| Crystal | Space group | Case | Theory | Remark | Result |
|---|---|---|---|---|---|
| O vacancy capturing one H in amorphous Ga-Zn-O (Ga:Zn = 1:1) | - | charge -1, H coordinated to Ga at 1.56 Å, nearest-neighbour O of H at 2.78 Å | r2SCAN | a learned potential made the glass; this method's wavenumbers just missed their lab check | maximum harmonic vibrational wavenumber of H 1873 cm⁻¹; QB(H) -0.42 e |
| gas-phase dissociative ionization e⁻ + ZnEt(SMe) → Zn(SMe)⁺ + C2H5 + 2 e⁻ | - | - | PBE0-D3(BJ)//ωB97X-D3(BJ) | not checked against measurements | thermodynamic energy threshold E_thr at 0 K 10.49 eV |
| amorphous InGaZnO4 of low density (4.75 g/cm³) | - | O atom (bonded to 2 In, 1 Ga and 1 Zn at 1.90 to 2.32 Å), defect-free, quenched sample 7 | r2SCAN with semicore states | such values missed their lab check; a learned potential made the glass | nuclear quadrupole coupling constant C_Q of ¹⁷O -2.33 MHz |
| molybdenum silicide (MoSi2) | No. 139 | point defect Nb_Mo | r2SCAN | not checked against measurements | formation energy above that of the most favorable Nb site, at the Mo-rich extreme where the formation energy of a native defect falls to zero 1.27 eV; formation energy above that of the most favorable Nb site, at the Si-rich extreme where the formation energy of a native defect falls to zero 0.00 eV; ΔEf relative to the most stable Nb site (midpoint chemical potentials) 0.00 eV |
| gas-phase ScCl3 + SiF2 → Sc(SiClF2)Cl2 insertion intermediate | - | singlet, with both the reactant and the product bonds | ωB97X-D3(BJ) | - | scissile Sc–Cl bond distance 2.46 Å; Sc–Cl Mayer BO (bond cleaved in the reaction) 0.59; scandium–silicon distance for the bond that the reaction forms 2.93 Å; Mayer bond order (MBO) of the Sc–Si bond created during the reaction 0.05; silicon–chlorine distance for the bond that the reaction forms 2.38 Å; Mayer bond order (MBO) of the Si–Cl bond created during the reaction 0.64 |
| CCH2CH2CCCHCHC* → CCH2CH2C* + CCHCHC* on Ru(0001) | - | - | harmonic transition-state theory on RPBE//rev-vdW-DF2 | - | base-10 logarithm of the forward reaction rate constant in s⁻¹ at 200 °C 6.6; base-10 logarithm of the forward reaction rate constant in s⁻¹ at 300 °C 7.8; base-10 logarithm of the forward reaction rate constant in s⁻¹ at 400 °C 8.6; log10 of the backward rate constant in site⁻¹ s⁻¹ at 300 °C and unit coverages 2.6 |
| EI fragmentation NO + e⁻ → O⁺ + N + 2e⁻ in the gas phase | - | - | B2GP-PLYP-D3(BJ)//ωB97X-D3(BJ) | not checked against measurements | thermodynamic energy threshold E_thr at 0 K 20.02 eV |
| Sc,Nb-codoped polar orthorhombic Hf0.5Zr0.5O2 (Pca2₁) with 12.5% Sc and 12.5% Nb on the cation sites | - | zero stress, single Hf12Zr12Sc4Nb4O64 SQS, homogeneous polarization switching via Pbcm, O ions crossing the cation planes | r2SCAN+rVV10 | - | mean anion–cation relative displacement 0.688 Å; path-averaged effective charge of an anion -2.02 e |
| CCCHO* → CHCC* + O* on Rh(211) | - | - | RPBE//rev-vdW-DF2 | - | transition-state energy relative to the adsorbed reactant 1.18 eV |
| Si:As (Fd-3m, [As] = 2.3×10²⁰ cm⁻³, 0.463% of Si sites) | - | periodic dopants in the neutral charge state, lattice vectors of the r2SCAN-relaxed undoped host, spin-orbit effects omitted | LAK on r2SCAN geometries | not checked against measurements | free electrons per dopant 1 |
| wurtzite Al0.67Sc0.33N alloyed with La at 8.33% of the cation sites | - | (0001) layer biaxially strained by 0%, one quasi-random Al28Sc16La4N48 structure, one polar domain | r2SCAN | not checked against measurements | e33 piezoelectric coefficient 2.32 C m⁻²; e31 piezoelectric coefficient -0.60 C m⁻²; e15 piezoelectric coefficient -0.41 C m⁻²; e31,f -1.90 C m⁻² |
| 4H-SiC | - | Vac_Si–F_C, most favourable atomic arrangement for each defect charge | HSE06 | not checked against measurements | charge-state transition level (0/-1) referenced to the VBM 2.07 eV; pressure coefficient of the (0/-1) transition level relative to the valence band maximum 5 meV/GPa; linear pressure coefficient of E_CBM − ε(0/-1) -3 meV/GPa |